DFT results

With r2SCAN+rVV10, we obtain for AsSeI in P2$_1$2$_1$2$_1$ a hole effective mass in the heaviest direction of 2.109 m0, a splitting between the top two valence bands at the VBM of 0.06 eV and a limited electron density-of-states effective mass of 1.35 m0.
With r2SCAN+D4, we obtain for LiGa(CN$_2$)$_2$ in C2/m a static ε$_r$ of 11.8.
Calculations on BaSrNi$_4$P$_4$ in P4/mmm with r2SCAN yield a formation enthalpy of -0.88 eV/atom.
With r2SCAN+D4, we obtain for GeO(SO$_4$) in C2/c a density ρ of 3.99 g/cm³.
Calculations on InSBr in R3m with r2SCAN yield an electron effective mass of 0.50 m0.
Calculations on CuZn$_2$Ga in Pnma with a learned potential, quasi-harmonic to first order, on a structure that the potential relaxed and DFT didn't yield a MLIP-predicted CLTE at T = 300 K, averaged over the three axes of 26.8 ×10⁻⁶ K⁻¹, a mean Grüneisen constant at 300 K using a machine-learned force field of 2.37, a thermal pressure coefficient at 300 K from a machine-learning potential of 6.72 MPa/K, a linear thermal expansion coefficient along the a axis at 300 K from a machine-learning potential of 3.1 ×10⁻⁶ K⁻¹, a linear thermal expansion coefficient along the b axis at 300 K from a machine-learned potential of 72.5 ×10⁻⁶ K⁻¹ and a MLIP-predicted c-axis CTE at 300 K of 4.8 ×10⁻⁶ K⁻¹.
Calculations on NaLuPd$_6$B$_2$ in Fm$\bar{3}$m with r2SCAN yield a formation enthalpy of -0.46 eV/atom.
With r2SCAN, we obtain for β-NaFeO2-type LiGaSe$_2$ a formation enthalpy of -1.06 eV/atom.
With r2SCAN, we obtain for Li$_2$SbO(BO$_3$) in Cc an ε$_∞$ of 2.76, a lowest zone-centre optical mode frequency of 62 cm^-1 and a highest Γ-point phonon frequency including LO–TO splitting of 1462 cm^-1.
With a learned potential, harmonic, on a structure that the potential relaxed and DFT didn't, we obtain for LiCa$_2$IO$_6$ in R$\bar{3}$ a lowest zone-center optical phonon frequency (MLIP, imaginary shown as negative) of 27 cm^-1, a maximum phonon frequency at Γ from a machine-learned interatomic potential (no NAC) of 762 cm^-1, a lowest phonon frequency at cell-doubling wavevectors from a machine-learning potential (negative if imaginary) of 40 cm^-1, a most negative phonon frequency (MLIP, 0 if no imaginary modes) of 0 cm^-1, an upper limit of the phonon spectrum predicted by an ML potential of 814 cm^-1 and a ⟨ω$_{ph}$⟩ (ML potential) of 371 cm^-1.
With DD-r2SCANH with spin-orbit coupling, we obtain for Rb$_2$Cd$_2$TeO$_6$ in C2/m a DD-r²SCANH E$_g$(min. direct) − E$_g$(fundamental) of 0.04 eV.
Calculations on BiTa$_2$Se$_4$ in R$\bar{3}$m with r2SCAN+D4 yield a volume per atom of 23.1 Å³/atom.
Calculations on Ti$_2$InN in P6$_3$/mmc with r2SCAN yield a density ρ of 6.52 g/cm³, a formation energy with respect to competing phases of -52 meV/atom, an E$_{coh}$ per atom of 5.35 eV/atom and a density of states at the Fermi energy of 0.56 per eV per atom. In experiments on it, the density is 6.54 g/cm³ (hexagonal, X-ray density).
Calculations on BiF$_5$ in I4/m with r2SCAN yield an electron density-of-states effective mass of 1.04 m0, a minimum directional electron effective mass of 0.86 m0, a m*$_e$ along the heaviest axis of 1.21 m0, an energy separation to the next conduction band at the CBM of 5.00 eV, a DOS effective mass m$_d$* for holes of 24.98 m0 and a smallest principal effective mass of holes of 14.09 m0.
Calculations on osarsite (OsAsS) in P21/c with r2SCAN, of the electrons alone yield an index of refraction (n) of 3.976 and a birefringence δ of 0.194.
Calculations on CdClF in P4/nmm with rev-vdW-DF2 yield a calculated bandgap energy of 1.99 eV.
With r2SCAN, we obtain for CaCuScS$_3$ in Cmcm a net magnetic moment μ of 0.00 μB per atom.
With HSE06, we obtain for Sb$_4$O$_5$ in Imm2 a calculated bandgap energy of 3.10 eV.
Calculations on Li$_{15}$Cu$_8$Si$_8$ in F$\bar{4}$3m with r2SCAN yield a width of the transparency window above the lowest plasmon of 0.50 eV, a spectral width of the hyperbolic region of 0.00 eV, a chroma √(a*² + b*²) of 87, a lightness index L* of 90, a CIELAB a* of -9 and a CIELAB b* of 86.
With isotropic Eliashberg theory in PBEsol, we obtain for RhTe2 in Pnnm a T$_c$ (isotropic Migdal–Eliashberg) of 3.1 K. Measurements on RhTe2 (phase not stated) find a superconducting temperature of 1.51 K.
Calculations on CaCrB4 in Cmmm with r2SCAN yield a net magnetic moment μ of 0.00 μB per atom.
With r2SCAN, we obtain for RuPo$_2$ in Pnnm a formation enthalpy of -0.06 eV/atom.
Calculations on CoPS in Pmn21 with r2SCAN yield a volume per atom of 13.4 Å³/atom.
Calculations on TcOF$_5$ in Pna2$_1$ with r2SCAN+rVV10 yield a density ρ of 3.84 g/cm³, a formation energy with respect to competing phases of 15 meV/atom and an E$_{coh}$ per atom of 3.99 eV/atom.